DFT results

Within DFT (r2SCAN), HfV3O8 (Immm) is found to have a net magnetic moment of 0.25 μB per atom.